Simulation summary

monoclinic Ge2STe [Cm]
functional: HSE06@PBE
calculated energy gap: 1.06 eV